Simulation summary

When the close-packed B-type step (triangular microfacet) on the Ti-terminated (111) surface of NTi [Fm-3m] (1 ML high, unreconstructed) is calculated with PBEsol (remark: not checked against measurements; the unreconstructed terrace may be unstable against steps; not resolved from the numerical error), the step-step interaction coefficient A (energy per unit length A/w², terrace width w) is 1102 meV Å.